## zinc-blende BeS
SevenNet-l3i5 (machine-learned potential) results
cell volume per atom: 14.5 Å³/atom

## Ag2 Cu3 (space group No. 166)
PET-OMat-S (machine-learned potential) results
cell volume per atom: 14.4 Å³/atom